Computed values

Crystal  Space group  System  Theory  Remark  Result
amorphous phase of In-Ga-Zn-O with 1:4:1 cation stoichiometry  -  Zn atom (bonded to 4 O; 3.39 Å from the defect) at interstitial H (charge -1; as H on metal; nearest metals In at 1.8 Å, Ga at 2.2 Å, Ga at 2.5 Å, Ga at 2.7 Å and In at 2.8 Å)  LAK on r2SCAN geometries  such values missed their lab check; a learned potential made the glass; usually not the lowest form at this charge; includes a lasting rearrangement of the glass  QCC C_Q for Zn-67 35.2 MHz
hydroxylated α-Al2O3(0001) (15.3 bridging OH/nm²)  -  band of the O-H stretch of hydrogen-bonded OH bonded to two Al (2 modes per cell) at the reacting site before the step O-H* + Ru(EtCp)2 → O-Ru(EtCp)* + EtCpH, 1.4 nm² cell  DFT (PBEsol)  not checked against measurements  infrared intensity I_⊥ (per cell, field perpendicular to the surface plane) 0.4 km/mol
NiSi (nickel monosilicide)  No. 62  substitutional chromium on the nickel site, rich limits set by the pure elements or spontaneous vacancies, ignoring other compounds  DFT (r2SCAN)  not checked against measurements  defect formation energy of dissolved Cr, Ni-rich chemical potentials, bulk Cr reference 1.31 eV; defect formation energy of dissolved Cr, Si-rich chemical potentials, bulk Cr reference 0.36 eV
OH adsorbate on Cl-modified α-cristobalite SiO2(101) (Cl: 4.9 nm⁻²)  -  coverage 0.61 per nm², intact  rev-vdW-DF2//r2SCAN+rVV10  not checked against measurements; at best metastable, as a reacted form is lower in r2SCAN+rVV10  adsorbate binding energy E_b (more negative = stronger binding) -0.66 eV
ZrO2(-111) (monoclinic, fluorinated surface, 18.0 F/nm²)  -  reaction Zr* + 4 F* + 2 H2O(g) → Zr vacancy + ZrF2(OH)2(g) + 2 HF(g) at a top Zr atom (originally bonded to 6 F; already out on the surface, 6.4 Å from its lattice site), in a rebuilt form of the surface, 1.33 nm² cell  RPBE//r2SCAN+rVV10  r2SCAN+rVV10 missed its lab check on which materials etch; the surface has many rebuilt forms, and lower ones may exist; the surface is metastable, as it has a lower form  overall reaction energy per atom removed 2.06 eV
elementary step Cu(CH3C(O)CHC(CH2)O)* → Cu* + CH3C(O)CHC(CH2)O* on θ-CuAl2(101) with Al/Cu termination  -  -  r2SCAN+rVV10//rev-vdW-DF2  this method puts whole depositions too far uphill  ΔE_r (each adsorbed species calculated separately) -0.47 eV
a-Mo30Si45C25  -  melt-quenched  DFT (PBEsol)  some light atoms bonded to each other; a learned potential made the glass  minimum C–C interatomic distance 1.38 Å; shortest d(C–Mo) 1.98 Å; shortest d(C–Si) 1.80 Å; minimum Mo–Mo interatomic distance 2.66 Å; shortest d(Mo–Si) 2.36 Å; minimum Si–Si interatomic distance 2.34 Å
reaction AlH(CH3)2* → Al(CH3)2* + H* on Al-terminated Al3Ti(110) precovered with 3.6 CH3CH(CH3)O per nm²  -  1.4 nm² cell  RPBE//rev-vdW-DF2  the layer rearranges into a higher form than its reference, and a lower one may exist; an adsorbed state may be short-lived; the barrier may be too low, as DFT didn't follow the whole path  transition-state energy relative to the separately adsorbed products 1.49 eV
amorphous In-Zn oxide (In:Zn = 1:3)  -  H atom (neighbours Zn at 1.70 Å (which has 3 O), Zn at 1.79 Å (4 O); nearest O at 2.50 and 2.61 Å) at an O vacancy with one H 2.4 Å away (charge -1; as H on metal; the missing O was bonded to 1 In and 3 Zn; the metals nearest to the vacant site are In at 1.7 Å, Zn at 1.8 Å, Zn at 2.0 Å, Zn at 2.3 Å and In at 3.3 Å)  HSE06 on r2SCAN geometries  such values missed their lab check, which had only other elements; a learned potential made the glass; it may ionize in a larger cell; metals trap two of the electrons, and in HSE06 such forms are almost never as stable as charge +1; the sign means little, as η is near 1  ²H C_Q -0.032 MHz; η_Q 0.96
reaction 2 Ni(CH2CHCH2)2(g) + 3 Al(CH3)3(g) → Ni2Al3(s) + 4 CH3CHCH2(g) + 13/4 C2H4(g) + 5/2 CH4(g)  -  -  RPBE//rev-vdW-DF2  this method missed its lab check, putting depositions too far uphill  reaction energy from total electronic energies -4.78 eV; free energy change of the reaction at 200 °C, 1 bar of each gas -7.15 eV; free energy change of the reaction at 300 °C, 1 bar of each gas -7.66 eV; free energy change of the reaction at 400 °C, 1 bar of each gas -8.15 eV
Sn-O bond breaking by HF2⁻(aq) in SnO modeled as a Sn(OH)-OSnOH cluster  -  3 further explicit waters, etchant at 1 mol/L, a path on which the metal first binds the new group  PBE0-D3(BJ)/SMD//B3LYP-D4  this method missed its lab check; no saddle was found, so a constrained structure stands in for it; includes the metal's uptake of water; the metal may hold too few waters; forms with a further bridge, which can be much lower, were left out  Gibbs free energy of TS3 (Sn-O bond cleavage) relative to the separated reactants at 25 °C -77.9 kJ/mol
product complex of the gas-phase ligand exchange Ta(N(CH3)2)5 + Al(CH3)3 → Ta(N(CH3)2)4(CH3) + Al(N(CH3)2)(CH3)2  -  singlet  ωB97M-V//ωB97X-D3(BJ)  not checked against measurements  enthalpy relative to the separated reactants at 298 K -98.4 kJ/mol
monoclinic zirconia  No. 14  complex of substitutional aluminum on the zirconium site and substitutional gallium on the zirconium site, in its lowest form at each charge  hybrid DFT (HSE06)  not checked against measurements  P_min (q = -2, E_F at VBM), lowest principal value of the elastic dipole tensor P_ij (P > 0 for expansion) -17.0 eV; middle eigenvalue of the elastic dipole tensor, charge state -2, E_F at the valence band maximum (positive for lattice expansion) -5.6 eV; highest principal component of the elastic dipole tensor, P_max (charge state -2, Fermi level at the valence band maximum, positive for expansion of the host) -2.8 eV
CH3CHOH adsorbed on Ir(111) precovered with 1.9 (MeCp) per nm²  -  1.61 nm² cell  rev-vdW-DF2  -  net Bader charge of the adsorbate -0.14 e; adsorption-induced work function change -0.18 eV; highest harmonic vibrational frequency of the adsorbate 3400 cm^-1
Al- and P-codoped o-Hf0.5Zr0.5O2 (Pca2₁), Al at 6.25% and P at 6.25% of the cation sublattice  -  stress-free, one quasi-random Hf14Zr14Al2P2O64 cell, single domain, axis 1 the long one and 3 along the polarization as counted from fluorite  r2SCAN+rVV10  not checked against measurements  elastic stiffness C11 305 GPa; elastic stiffness C22 329 GPa; elastic stiffness C33 340 GPa; elastic stiffness C23 134 GPa; elastic stiffness C13 109 GPa; elastic stiffness C12 117 GPa
SiCl4(a) → SiCl3(a) + Cl(a) on Si-terminated Mo3Si(110) predosed to a coverage of 8.9 C atoms/nm²  -  1.35 nm² cell  harmonic transition-state theory on optB88-vdW//rev-vdW-DF2  the same calculation in rev-vdW-DF2 missed its lab check on clean surfaces' barriers; the surface itself rearranges; an adsorbed state may be short-lived; may include a further rebuilding of the surface; a lower path may have been missed  log10 of the reverse rate coefficient in s⁻¹ per surface site at 300 °C, for unit coverages of the reacting species -3.1
Ga3AlP4  No. 215  nickel interstitial, an ordered alloy  r2SCAN with HSE06 band edges  a lower state may be missing  maximum stable charge state 1 e; lowest stable charge state 0.00 e
gas-phase dissociative ionization e⁻ + Y(NH2)(OEt)2 → Y(NH2)(OEt)⁺ + OEt + 2 e⁻  -  -  CCSD(T)//ωB97X-D3(BJ)  not checked against measurements; a structure keeps a stray imaginary mode  thermochemical threshold at 0 K 10.38 eV
gas-phase ligand-exchange reaction RuCl2(CO)3 + Zn(C2H5)2 → Ru(C2H5)Cl(CO)3 + Zn(C2H5)Cl  -  -  PBE0-D3(BJ)//ωB97X-D3(BJ)  not checked against measurements  enthalpy of reaction at 298 K -107.3 kJ/mol
4H-silicon carbide  No. 186  complex of substitutional beryllium on the silicon site and substitutional magnesium on the silicon site, on the hexagonal site of Si and the hexagonal site of Si, net spin 1 μB at charge -1 and 0 μB at charge -2, in a metastable form at charge -2  hybrid DFT (HSE06)  the spin is unsure  double acceptor level (1-/2-) above E_v 1.13 eV; double acceptor level (1-/2-) below E_c 2.01 eV
bilayer of GaSe-type GaInTe2 (Te-In-Ga-Te from the bottom) on GaSe-type GaInTe2 (Te-Ga-In-Te from the bottom) in AbbA AbbA stacking  -  sites lettered from the bottom, anions in capitals  DFT (LDA)  not checked against measurements  E_rel (reference: AbbA BccB stacking) 88.85 meV per unit cell; d_int (distance between the layers' facing atomic planes) 4.051 Å
a-InGaZnO4 surface at a coverage of 6.9 OH/nm²  -  band of the umbrella of CH3 bonded to C (one mode per cell) at the reacting site after the step O-H* + ZnEt2 → O-ZnEt* + C2H6, 1.2 nm² cell  r2SCAN+rVV10  such values missed their lab check in r2SCAN+rVV10; one small patch, and a learned potential made the glass; noisy force constants; the product may have lower forms  vibrational frequency in the harmonic approximation 1392 cm^-1
bare wurtzite ZnO(10-10)  -  Cl atom (bonded to 2 Zn of the surface) of reacted BCl3 (split into BCl2 (on O and Zn) and Cl (on Zn)), coverage 0.75 per nm²  r2SCAN on r2SCAN+rVV10 geometries  other products may be lower  ground-state QTAIM charge of Cl -0.61 e; Bader charge of Cl with the core hole (hole charge included) 0.06 e; Bader electrons gained by the adsorbate upon core-hole creation (overestimates the charge transfer) 0.30
amorphous SiO2 on an amorphous InGaZnO4 substrate  -  Zn atom (bonded to 1 N at 1.91 Å and 3 O at 1.92 to 2.08 Å; bonded to the added N; 0.5 Å into the amorphous InGaZnO4 from the interface) at an O vacancy with added N (charge +1; 0.3 Å into the amorphous InGaZnO4 from the interface) in a stack  hybrid DFT (HSE06)  one small model of the interface; includes a wider rearrangement of the stack  Zn IAO charge (ground state) 1.51 e
cubic yttrium oxide  No. 206  complex of substitutional aluminum on the yttrium site and substitutional nitrogen on the oxygen site, charge 0, spin 1/2, on the Y site with 6 O at a mean 2.28 Å, about C1 symmetry, nucleus: O with 1 Al at 1.85 Å and 3 Y at 2.33 to 2.41 Å, 2.9 Å from the atom with the most spin  r2SCAN on HSE06 geometries  -  ¹⁷O nuclear quadrupole coupling e²Qq/h -1.46 MHz; spin-up minus spin-down electron count in the atom's Voronoi cell 0.021 electrons
initially bare (100) surface of ZrN after N→O exchange of 4.8 per nm²  -  0.84 nm² cell  rev-vdW-DF2//r2SCAN+rVV10  -  vacuum level relative to the Fermi level 2.90 eV; ΔWF vs. unmodified surface 0.18 eV
one Si atom on free-standing monolayer H-phase MoS2 with the closest cross-face pair of S vacancies  -  -  RPBE-D3(0) on r2SCAN+rVV10 geometries  r2SCAN+rVV10 missed the one such barrier measured; bonds of the sheet break open; only between two bound sites, not for getting free; assumes that the spin changes freely; partly strain, at r2SCAN+rVV10's lattice constant  penetration barrier through the sheet from the landing site 2.65 eV
one Se atom on free-standing graphene with a four-atom hole (one C and its three neighbours)  -  -  RPBE-D3(0) on r2SCAN+rVV10 geometries  r2SCAN+rVV10 missed the one such barrier measured; bonds of the sheet break open; a lower site may be missing; only between two bound sites, not for getting free; partly strain, at r2SCAN+rVV10's lattice constant  penetration barrier through the sheet from the landing site 0.74 eV
GaN(10-10), with one F on each top Ga and one H on each top N  -  etch step *GaF + *NH + HF(g) → *GaF-F + *NH-H (HF splitting its H-F bond over GaF and NH), 0.99 nm² cell  r2SCAN+rVV10  charges from the smooth valence density  transition-state Bader charge q of the reacting gallium atom 1.82 e; transition-state Bader charge q of the reacting nitrogen atom -1.58 e; transition-state Bader charge q of the reacting fluorine atom -0.74 e; transition-state Bader charge q of the reacting hydrogen atom 0.61 e
bilayer of WSSe (Se-W-S from the bottom) on WSSe (S-W-Se from the bottom) in AbA AbA stacking  -  under a vertical pressure of 1 GPa, sites lettered from the bottom, anions in capitals  rev-vdW-DF2  not checked against measurements; sensitive to the choice of valence shells  generalised stacking-fault enthalpy measured from the AbA BcB registry 96.89 meV per unit cell; d_int (distance between the layers' facing atomic planes) 3.664 Å
wurtzite Al0.67Sc0.33N(0001) film sandwiched between two Pt(111) electrodes under short-circuit boundary conditions  -  8 cation planes thick, ordered alloy with zigzag chains of the rarer cation, fcc Pt strained to fit the film, abrupt single-domain model, with 1 N removed and 1 O added for each outermost cation at its top interface, polarized toward the top interface  RPBE on r2SCAN+rVV10 geometries  the same calculation in HSE06 missed its lab check; a band edge is near the Fermi level in r2SCAN+rVV10, so carriers may spill into the film  Φ_n (P pointing away from the interface) 1.37 eV; n-type SBH (polarization into the interface) -0.14 eV; p-type Schottky barrier with polarisation pointing away from the interface 1.12 eV; depth of the valence-band maximum below the electrode Fermi level (P toward the interface) 2.62 eV
zinc blende ZnO with Na on 25% of the cation sites and Al on 25% of the cation sites  -  stress-free, one quasi-random Zn24Na12Al12O48 cell  DFT (r2SCAN)  not checked against measurements  lattice constant a 4.587 Å